Calculated properties

## AlN(0001) surface with three F atoms per four surface Al atoms, surface Al atom (bonded to F and 3 N; 1.7 Å below the adsorbate-free surface's top heavy atom; one of 3 alike) beside intact adsorbed ZnEt2, coverage 1.00 per nm²
HSE06 ΔSCF on r2SCAN+rVV10 geometries results
remark: its lab check passed, but had no case like this; the slab has an unscreened polarization field; the slab's own field lowers the top's lines by roughly 0.55 eV against the substrate's; its calibration, in a metal, may not carry over; at best metastable, as a reacted form is lower; a bond of the surface opens
core-level Al 2p3/2 binding energy (from the vacuum level of the adsorbate-free surface, calibrated to one measured line): 79.72 eV

## a-In–Ga–Zn–O with cation ratio In:Ga:Zn = 5:1:6, O atom (bonded to 1 In and 3 Zn; 2.63 Å from the defect) at an O vacancy with one H 2.1 Å away (charge -1; as H on metal; the missing O was bonded to 2 In and 2 Zn; the metals nearest to the vacant site are In at 1.4 Å, Zn at 2.2 Å, Zn at 2.6 Å, Zn at 2.7 Å and In at 2.7 Å)
r2SCAN results
remark: not checked against measurements; a learned potential made the glass; the structure isn't a minimum in HSE06; it may ionize in a larger cell; metals trap two of the electrons, and in HSE06 such forms are almost never as stable as charge +1; without the cell's charged background, about 0.2 eV higher per unit of positive charge; with the core hole its sign may differ
initial-state O 1s binding-energy shift (relative to its element's mean in the defect-free film): -0.03 eV
initial-state O 1s binding-energy shift (relative to the same atom without the defect): -0.16 eV

## (101) face of α-cristobalite (SiO₂) bearing 4.9 single silanols (≡Si–OH) per square nanometre, reaction Mg-O-H* + ZnEt2 → Mg-O-ZnEt* + C2H6 (next cycle's ligand exchange; following O-H* + MgCp2 → O-Mg(C5H5)* + CpH and then O-Mg(C5H5)* + H2O → O-Mg(OH)* + CpH; the grafted Mg is bonded to two O and one OH of the surface), 1.63 nm² cell
r2SCAN+rVV10 results
remark: not checked against measurements; includes a rearrangement of the surface; other bonds change too; the starting surface has a lower form
adsorption energy before reaction (negative if bound): -1.11 eV

## reaction Ti(C6H6)2* → Ti(cyclo[CCHCHCHCHCH])(C6H6)* + H* on Si-terminated C54-TiSi2(111) precovered with 5.5 I per nm², 1.82 nm² cell
harmonic transition-state theory on r2SCAN+rVV10//rev-vdW-DF2 results
remark: the same calculation in rev-vdW-DF2 missed its lab check on clean surfaces' barriers; the barrier may be too low, as DFT didn't follow the whole path; may be too fast, as any rise to the separated fragments isn't counted
log10 of the forward rate constant in s⁻¹ (200 °C): 3.3
log10 of the forward rate constant in s⁻¹ (300 °C): 4.9
log10 of the forward rate constant in s⁻¹ (400 °C): 5.9

## Ti–O bond cleavage in Ti(OH)₂F-OTi(OH)₃ (a cluster model of TiO₂) by HF in aqueous solution, 3 further explicit waters, etchant at 1 mol/L, a path on which the metal first binds the new group
B3LYP-D4/C-PCM results
remark: this method missed its lab check; the metal has fewer neighbors than in many solids, so may react far more easily than its film; the metal may hold too few waters; ωB97M-V's barriers on metals are below measured ones; forms with a further bridge, which can be much lower, were left out
Gibbs energy rise at 25 °C (between the two points that set ωB97M-V's barrier): 37.1 kJ/mol

## tantalum carbide (space group No. 225), Be impurity, rich limits set by the pure elements or spontaneous vacancies, ignoring other compounds
optB86b-vdW on r2SCAN geometries results
remark: the same calculation in r2SCAN missed its lab check
equilibrium activation energy of diffusion by C vacancies, from its most stable site (Ta-rich): 2.66 eV
equilibrium activation energy of diffusion by C vacancies, from its most stable site (C-rich): 3.66 eV

## the aqueous cleavage of the Ge-Si bond of GeH3-SiH3 (a cluster model of SiGe) by NH2O⁻, 3 further explicit waters, etchant at 1 mol/L, direct path with no adduct
ωB97M-V/C-PCM//B3LYP-D4 results
remark: this method missed its lab check; ωB97M-V's barriers for Ge and SiGe are far above those from measured etch rates
Gibbs energy barrier at 25 °C (largest rise from the reactants or any minimum reached first): 118.5 kJ/mol
log10 of the Eyring rate per bond in s⁻¹ (25 °C, 1 mol/L of etchant): -8.0

## Si0.5Ge0.5(100)-(2×1), with one H on each dimer atom, etch step (*Ge)(*Si)(*SiH)GeH + HCl(g) → (*Ge)(*SiH)GeHCl + *SiH (HCl breaking the Ge-Si back bond), at the Ge that starts bonded to H at 1.54, Si at 2.40, Si at 2.46 and Ge at 2.44 Å, whose 2.40 Å bond breaks, 1.22 nm² cell
HSE06-D3(BJ)//r2SCAN+rVV10 results
remark: its k-points omit Γ, so the gap may be too wide; one random arrangement of the alloy
calculated gap of the thin slab with its surface states (before the step): 2.07 eV
highest occupied level of the slab (before the step, relative to vacuum): -5.26 eV
lowest unoccupied level of the slab (before the step, relative to vacuum): -3.19 eV
calculated gap of the thin slab with its surface states (after the step, with any gaseous product gone): 2.16 eV
highest occupied level of the slab (after the step, with any gaseous product gone, relative to vacuum): -5.60 eV
lowest unoccupied level of the slab (after the step, with any gaseous product gone, relative to vacuum): -3.44 eV

## surface reaction CHCCHCCH* + O* ⟶ CHCCHCC* + OH* on the Ir(100) slab
harmonic transition-state theory on optB88-vdW//rev-vdW-DF2 results
remark: the same calculation in rev-vdW-DF2 missed its lab check on barriers
log10 of the forward rate constant in s⁻¹ (200 °C, per site at unit coverages): 4.6
log10 of the forward rate constant in s⁻¹ (300 °C, per site at unit coverages): 6.1
log10 of the forward rate constant in s⁻¹ (400 °C, per site at unit coverages): 7.2
log10 of the backward rate constant in s⁻¹ (300 °C, per site at unit coverages): 8.4

## Ru(0001), with a quarter layer of O in hcp hollows (2×2), band of the Ru-F stretch of F bonded to Ru and W (mixed with the skeletal bend at W bonded to five F and O; 2 modes per cell) at the reacting site after the step WF6 → WF5* + F*, 1.0 nm² cell
rev-vdW-DF2 results
remark: not checked against measurements; the product may have lower forms
infrared intensity (per cell, field normal to the surface): 1.3 km/mol

## lone tantalum (Ta) atom on free-standing pristine monolayer 1H-MoS₂, lattice stretched 6% in both in-plane directions
HSE06+rVV10 on r2SCAN+rVV10 geometries results
remark: not checked against measurements; the top is a crossing of two electronic states
barrier to pass through the sheet from its deepest site: 2.24 eV

## zinc selenide, vacancy-Li pair (Vac(Se)–Li(Zn)), in its lowest form at each charge
HSE06 results
remark: not checked against measurements
change in formation energy at a hydrostatic volume change of -1.5% (charge -1, Fermi level at the valence band top): -120 meV
change in formation energy at a hydrostatic volume change of +1.5% (charge -1, Fermi level at the valence band top): 89 meV
change in formation energy at -2% biaxial strain in the (001) plane in the most favourable orientation (charge -1, Fermi level at the valence band top): -280 meV
change in formation energy at +2% biaxial strain in the (001) plane in the most favourable orientation (charge -1, Fermi level at the valence band top): -47 meV
change in formation energy at -1% strain under uniaxial stress along [110] in the most favourable orientation (charge -1, Fermi level at the valence band top): -126 meV
change in formation energy at +1% strain under uniaxial stress along [110] in the most favourable orientation (charge -1, Fermi level at the valence band top): -15 meV

## bare NiSi(010), in the setting Pnma, whose b is the shortest axis, Si atom (bonded to 4 O) of intact adsorbed Si(OEt)4, coverage 0.44 per nm²
PBEsol ΔSCF on r2SCAN+rVV10 geometries results
remark: its lab check passed, but had no case like this; the thin slab distorts; the surface is metastable, as it has a lower form
core-level Si 2p3/2 binding energy (from the Fermi level, calibrated to one measured line): 103.61 eV
core-level Si 2p3/2 binding-energy shift (relative to the substrate's own line): 3.85 eV

## an O vacancy near the interface of SiO2 on Si3N4 (model 2), 1.3 Å into the amorphous SiO2 from interface 1, at a site bonded to 2 Si
HISS results
remark: one site in one model; shallow levels aren't counted; includes a wider rearrangement of the stack
stable charge with the Fermi level at the VBM of amorphous Si3N4: 0.00 e
stable charge with the Fermi level at the CBM of amorphous Si3N4: -2 e

## trimolybdenum silicide (space group No. 223), Zr substitutional on Mo (Zr(Mo))
r2SCAN results
Bader charge of Zr: 1.21 e
magnetic moment of Zr: 0 μB
relaxation volume: 5.3 Å³
shortest Zr-Mo distance: 2.48 Å
shortest Zr-Si distance: 2.77 Å

## a-In–Ga–Zn–O with cation ratio In:Ga:Zn = 1:4:1, O atom (bonded to 3 Ga and 1 Zn at 1.91 to 2.17 Å), defect-free, quenched sample 7
r2SCAN with semicore states results
remark: such values missed their lab check; a learned potential made the glass
quadrupole coupling C_Q of ¹⁷O: -1.50 MHz

## wurtzite GaN (space group P63mc), Li on Ga's site next to S on N's site, net spin 1 μB at charge 0 and 0 μB at charge -1
HISS results
remark: such barriers missed their lab check, and real ones can be far lower
classical capture barrier from the configuration-coordinate curves (electron capture at charge 0): 1.16 eV
Marcus capture barrier (electron capture at charge 0): 1.27 eV
Marcus capture barrier (hole capture at charge -1): 0.05 eV

## β-Si₃N₄(0001) (NH₂: 6.0/nm², NH: 6.0/nm²), reaction N-H* + TiBr4 → N-TiBr3* + HBr (first ligand exchange), 1.50 nm² cell
transition-state theory on r2SCAN+rVV10 results
remark: this method missed its lab check on barriers; a lower path may exist
log10 of the rate constant of crossing the barrier in s⁻¹ (from an intermediate, 300 °C): 4.9
log10 of the rate constant of crossing the barrier in s⁻¹ (from an intermediate, 400 °C): 6.0

## Co monomer on a monolayer of Ir strained pseudomorphically to Rh(111)
transition-state theory on r2SCAN+rVV10 with PBEsol's prefactor results
remark: not checked against measurements; the program warned about an electronic state; the slab's magnetism may be an artefact; the added element's arrangement is assumed
rate per path of hopping in the easiest direction (25 °C): 2.1e+09 s⁻¹
rate per path of hopping in the easiest direction (100 °C): 9.4e+09 s⁻¹
rate per path of hopping in the easiest direction (250 °C): 5.1e+10 s⁻¹
rate per path of hopping in the easiest direction (400 °C): 1.3e+11 s⁻¹

## first transition state encountered when aqueous F⁻ breaks the Hf-O bond of Hf(OH)₃-OHf(OH)₃ (a cluster representing HfO₂), 2 further explicit waters, etchant at 1 mol/L, a path on which the metal first binds the new group; at this point: Hf-F forms
B3LYP-D4/C-PCM results
Hf-O distance (bond to the leaving group): 2.020 Å
magnitude of the imaginary frequency: 98 cm-1
Hf-F distance (forming bond): 2.870 Å
angle between the forming bond and the bond to the leaving group: 77 degrees

## Mo (space group Im-3m), Ti-S pair (Ti on Mo's site and S on Mo's site), 108-site supercell, 2.75 Å apart, on lattice sites 3.15 Å apart, sharing 4 host neighbours
r2SCAN results
shortest S-Mo distance: 2.53 Å
displacement of S off the lattice site: 0.40 Å

## AlAs (F-43m) at 6.25% Mg occupancy of the Al site (1.4×10²¹ Mg atoms per cm³), periodic array of neutral dopants, at the undoped r2SCAN lattice, no spin-orbit coupling
TASK on r2SCAN geometries results
remark: not checked against measurements
band velocity relative to the undoped band's (corrected for the array's band folding, at the Fermi surface): 0.92
spectral weight kept by the unfolded band (at the Fermi surface): 76 %
share of the band on Mg (at the Fermi surface): 1.4 %
share of the band on the replaced atom before doping (at the Fermi surface): 1.0 %

## m-zirconia, Ta-Mg pair (Ta(Zr)–Mg(Zr)), charge 0, spin 1/2, about C1 symmetry, nucleus: Ta with 7 O at 1.87 to 2.29 Å, part of the defect, 4.26 Å from the atom with the most spin
r2SCAN on HSE06 geometries results
remark: this charge is never the stable one
net spin on the atom (in its Voronoi cell): 0.000 electrons

## Al3Sc (space group Pm-3m), Bi migration by the vacancy mechanism, on Al's site, paired with a vacancy of Al
RPBE on r2SCAN geometries results
remark: not checked against measurements; activation energies built on it missed their lab check
migration barrier (in all three dimensions): 1.10 eV
top of the highest hop in which the guest moves (above the lowest guest-vacancy pair): 0.68 eV

## t-hafnium oxide, Er substitutional on Hf (Er(Hf))
r2SCAN results
displacement of the Er atom from the lattice site (charge +1): 0.11 Å

## iridium monosilicide (space group No. 62), diffusion of interstitial Ar, on the way Ar takes a site of Si and pushes that atom out
PBEsol on rescaled r2SCAN geometries results
remark: not checked against measurements; the small cell strains the interstitial, raising its energy; the small cell strains the saddle, raising its energy; a lower path may have been missed
migration barrier for diffusion within the (001) plane (without zero-point energy): 2.92 eV
migration barrier for diffusion within the (001) plane (with zero-point energy from r2SCAN): 2.91 eV

## CrSi2 (space group P6222), C40 structure, in tension along [10-10], other stresses relaxed
PBEsol results
true tensile stress (at 15% tensile strain): 25.6 GPa
true tensile stress (at 16.2% tensile strain): 25.3 GPa
true tensile stress (at 17.5% tensile strain): 24.6 GPa

## AlH₂I on the (101) face of Al/Cu-terminated θ-CuAl₂
detailed balance with unit sticking on r2SCAN+rVV10//rev-vdW-DF2 results
remark: the same calculation in rev-vdW-DF2 missed its lab check on binding energies
log10 of the desorption rate constant in s⁻¹ (200 °C): -1.4
log10 of the desorption rate constant in s⁻¹ (300 °C): 1.8
log10 of the desorption rate constant in s⁻¹ (400 °C): 4.1

## ordered Hf₀.₅Zr₀.₅O₂ (space group No. 7), W-Si pair (W(Hf)–Si(Hf)), polar orthorhombic phase, Hf and Zr in alternate (001) planes, charge 0, spin 1, about C1 symmetry, nucleus: O with 1 W at 2.08 Å, 2 Zr at 2.15 to 2.23 Å and 1 Hf at 2.24 Å, 2.08 Å from the atom with the most spin
r2SCAN on HSE06 geometries results
net spin on the atom (in its Voronoi cell): 0.065 electrons

## Al₂SiO₅ on (0001)-oriented GaN, N atom (bonded to 1 Ge at 1.90 Å and 3 Ga at 1.98 to 2.00 Å; bonded to the added Ge; 1.5 Å into the GaN from the interface at the Ga face (0001) of GaN) at a Ga dangling bond (backed by three N) with Ge in place of the Ga (charge +1; spin moment 1 μB; 0.9 Å into the GaN from the interface at the Ga face (0001) of GaN) in a stack
r2SCAN ΔSCF on HSE06 geometries results
remark: atoms' shifts narrowly missed their lab check; one small model of the interface; the mean of any spin-split line
core-level N 1s binding-energy shift (relative to the mean line inside the GaN without the defect): 0.87 eV

## Ge(111) with a single hydrogen atom chemisorbed on each first-layer germanium atom, etch step (*Ge)3GeH + F(g) → (*Ge)3Ge• + HF(g) (F• taking H), 1.25 nm² cell
r2SCAN+rVV10 results
remark: not checked against measurements; a state is metallic, and so sensitive to the k-mesh
reaction energy (from the separated reactants to the adsorbed products, before desorption): -2.94 eV
desorption energy of the gaseous product: 0.12 eV

## hydroxylated α-Al2O3(0001), with 15.3 bridging OH per nm², reaction O-H* + O-GaMe2* → (O)2GaMe* + CH4 (later ligand exchange; following O-H* + GaMe3 → O-GaMe2* + CH4; the grafted Ga is bonded to one O and one OH of the surface), 1.37 nm² cell
RPBE//r2SCAN+rVV10 results
remark: not checked against measurements
reaction energy (to the separated products, at the best site found): -1.13 eV